Calculated properties

Bi4CuSnIr7Se11 (R3) by r²SCAN+rVV10 → calculated density 11.18 g/cm3, formation energy ΔEcp relative to the most competing phases 29 meV/atom, cohesive energy of the solid 4.54 eV/atom
iron germanium sulfide (I-42m) by r2SCAN → calculated electronic band gap 0.48 eV [expt.: Fe2GeS4 (Pnma): band gap = 1.36 eV (direct)]